InGaZnO4 (amorphous, low density, 5.53 g/cm³), O atom (bonded to 2 Ga and 1 Zn; 3.93 Å from the defect) at interstitial H (charge +1; as a hydroxyl; nearest metals Ga at 2.3 Å, Ga at 2.3 Å, Zn at 2.5 Å, In at 2.9 Å and In at 3.0 Å); r2SCAN (remark: such values missed their lab check; a learned potential made the glass; includes a lasting rearrangement of the glass); quadrupole coupling C_Q of ¹⁷O 4.60 MHz; field-gradient asymmetry η 0.74
a-In–Ga–Zn–O with cation ratio In:Ga:Zn = 2:1:1, O atom (bonded to 3 In; 3.22 Å from the defect) at interstitial H (charge +1; as a hydroxyl; nearest metals Zn at 2.5 Å, In at 2.7 Å, In at 2.8 Å, In at 3.2 Å and In at 3.2 Å); r2SCAN (remark: such values missed their lab check; a learned potential made the glass); quadrupole coupling C_Q of ¹⁷O 6.20 MHz; field-gradient asymmetry η 0.75
a-In–Ga–Zn–O with cation ratio In:Ga:Zn = 1:3:2, O atom (bonded to 1 In, 1 Ga and 1 Zn; 2.19 Å from the defect) at interstitial H (charge +1; as a hydroxyl; nearest metals Ga at 2.3 Å, Zn at 2.7 Å, In at 2.7 Å, Ga at 2.9 Å and In at 2.9 Å); LAK on r2SCAN geometries (remark: such values missed their lab check; a learned potential made the glass); quadrupole coupling C_Q of ¹⁷O 4.57 MHz
amorphous In-Ga-Zn oxide (In:Ga:Zn = 5:1:6), O atom (of a hydroxyl; neighbours In at 2.16 Å (which has 6 O), Zn at 2.16 Å (5 O), Zn at 2.18 Å (5 O); H at 0.966 Å; 0.97 Å from the defect) at interstitial H (charge +1; as a hydroxyl; nearest metals Zn at 2.6 Å, Zn at 2.6 Å, In at 2.6 Å, Zn at 2.8 Å and Zn at 2.8 Å); LAK on r2SCAN geometries (remark: such values missed their lab check; a learned potential made the glass; includes a lasting rearrangement of the glass); quadrupole coupling C_Q of ¹⁷O -7.37 MHz; field-gradient asymmetry η 0.55
a-In–Ga–Zn–O with cation ratio In:Ga:Zn = 2:3:1, O atom (bonded to 1 In, 2 Ga and 1 Zn; 2.49 Å from the defect) at an O vacancy holding one H (charge +1; as H on metal; the missing O was bonded to 1 In and 2 Ga; nearest metals Ga at 1.8 Å, In at 2.2 Å, Ga at 2.9 Å, Ga at 3.4 Å and Ga at 3.6 Å); HSE06 on r2SCAN geometries (remark: such values missed their lab check; a learned potential made the glass; includes a lasting rearrangement of the glass); quadrupole coupling C_Q of ¹⁷O 2.84 MHz
amorphous gallium-zinc oxide (1:2 Ga:Zn), O atom (bonded to 1 Ga and 3 Zn; to 1 Ga and 2 Zn without the defect; 3.05 Å from the defect) at interstitial H (charge -1; as H on metal; nearest metals Zn at 1.6 Å, Zn at 1.7 Å, Zn at 2.9 Å, Ga at 3.0 Å and Zn at 3.2 Å); r2SCAN (remark: such values missed their lab check; a learned potential made the glass; usually not the lowest form at this charge); quadrupole coupling C_Q of ¹⁷O 3.02 MHz; field-gradient asymmetry η 0.60
a-In–Ga–Zn–O with cation ratio In:Ga:Zn = 10:1:1, O atom (bonded to 4 In; 3.79 Å from the defect) at an O vacancy holding two H (charge 0; as two H on metals; the missing O was bonded to 3 In; nearest metals In at 1.7 Å, In at 2.3 Å, In at 2.3 Å, In at 3.1 Å and In at 3.6 Å); r2SCAN (remark: such values missed their lab check; a learned potential made the glass); quadrupole coupling C_Q of ¹⁷O 1.98 MHz; field-gradient asymmetry η 0.46
amorphous In-Ga oxide (In:Ga = 1:1), O atom (bonded to 2 In and 1 Ga; 3.52 Å from the defect) at an O vacancy holding one H (charge -1; as H on metal; the missing O was bonded to 3 In; nearest metals In at 1.7 Å, In at 1.9 Å, In at 2.4 Å, Ga at 3.4 Å and In at 3.4 Å); LAK on r2SCAN geometries (remark: such values missed their lab check; a learned potential made the glass; metals trap two of the electrons, and in HSE06 such forms are almost never as stable as charge +1); quadrupole coupling C_Q of ¹⁷O 4.10 MHz